Formula & Symmetry & System & Functional & Result \\
\hline
BeHCl & Cmc21 & - & HSE06+D3 & calculated bandgap energy 6.84 eV \\
VWNi₆ & Pmm2, No. 25 & wavelength: 633, thickness: 10 & r²SCAN & color coordinate b* -2; metric chroma (C*) 2; solar absorptance of a flat surface 37 %; T_vis (daylight, 10 nm thick film) 8 %; photon-energy span of the hyperbolic band 0.00 eV; 633 nm reflectivity contrast between light polarizations 4 points \\
BaLu₂O₄ & Pnma, No. 62 & - & G0W0 with spin-orbit coupling & calculated bandgap energy 5.27 eV \\
Na3Sr2TaO6 & C2/m & (10-1) surface & r²SCAN & specific surface energy 0.68 J/m2 \\